First-principles data

When monoclinic Sr4Nb5O15(311) surface (C2/m) is calculated with r²SCAN+rVV10, the surface energy is 1.5 J/m^2.